Simulation summary

Within HISS, Si on Ga's site with added H near the interface of Si3N4 on the polar faces of Al0.25Ga0.75N (3.2 Å into the Al0.25Ga0.75N from interface 1, the metal face, (0001), of Al0.25Ga0.75N against Si3N4) (remark: one site in one model; the passivant doesn't stay bonded at the defect; its depth differs with its charge; not checked against measurements) is found to have a H binding energy at fixed charge state q = +1 (free-atom reference, positive = bound) of 0.78 eV.

Within HSE06, N on O's site with added H near the interface of amorphous Al2O3 on β-Ga2O3(-201) (3.3 Å into the β-Ga2O3 from interface 1) (remark: one site in one model; not checked against measurements) is found to have a H binding energy at fixed charge state q = +2 (free-atom reference, positive = bound) of 3.56 eV, a H binding energy at fixed charge state q = 0 (free-atom reference, positive = bound) of 4.52 eV, a binding energy (positive if bound) relative to a free H atom (Fermi level at mid-gap of β-Ga2O3) of 4.52 eV and a binding energy (positive if bound) relative to a free H atom (Fermi level at the CBM of β-Ga2O3) of 3.11 eV.

Within HSE06, a Si vacancy with added H near the interface of nitrided SiO2 on 4H-SiC(11-20) (2.2 Å into the 4H-SiC from interface 1) (remark: one site in one model; the defect moves or rebonds away from this site; includes a wider rearrangement of the stack; a broken-symmetry spin state; not checked against measurements) is found to have a H binding energy at fixed charge state q = 0 (free-atom reference, positive = bound) of 3.41 eV.

Within HISS, O-deficient site (V_O) with added H close to the a-HfO2/a-Al2O3 interface (0.9 Å into the amorphous Al2O3 from interface 1) (remark: one site in one model; not checked against measurements) is found to have a H binding energy at fixed charge state q = +1 (free-atom reference, positive = bound) of 3.99 eV and a H binding energy at fixed charge state q = 0 (free-atom reference, positive = bound) of 2.40 eV.